DFT results

HSE06+D3(BJ) predicts that an atomically thin sheet of Ni₃GeTe₂ (two monolayers stacked with a 180° twist, tellurium above tellurium) has a calculated band gap of 0.00 eV. LAK gives Re₂S₂SeTe (space group No. 156) a calculated band gap of 0.00 eV. GGA-PBEsol predicts that Ag₂BaGe₂ (space group No. 139) has a calculated band gap of 0.00 eV. r2SCAN-L gives Pt2InGaSi2 (space group P21/m) (2 + 2 superlattice) a calculated band gap of 0.00 eV.